compound  space group  case  theory  result
BaNi2AsP  Cmme  2 + 2 superlattice  PBE  mean distance from As to its 4 nearest neighbours 2.377 Å
GaAlAsP  Pc  2 + 2 superlattice  PBEsol  mean distance from As to its 4 nearest neighbours 2.446 Å; mean distance from P to its 4 nearest neighbours 2.369 Å
In3GaAl2Sb3As3  No. 25  1 + 1 superlattice  PBEsol  mean distance from As to its 4 nearest neighbours 2.585 Å
WMoP2SbAs  No. 8  1 + 1 superlattice  r²SCAN  mean distance from As to its 4 nearest neighbours 2.586 Å; mean distance from Sb to its 4 nearest neighbours 2.702 Å
InBAl2Sb2AsP  No. 25  1 + 1 superlattice  PBEsol  mean distance from As to its 4 nearest neighbours 2.402 Å
GaAlSbAs  No. 8  4 + 4 superlattice  PBEsol  mean distance from As to its 4 nearest neighbours 2.492 Å; mean distance from Sb to its 4 nearest neighbours 2.628 Å
InGa2AlAs2P2  No. 6  1 + 1 superlattice  PBEsol  mean distance from As to its 4 nearest neighbours 2.481 Å; mean distance from P to its 4 nearest neighbours 2.429 Å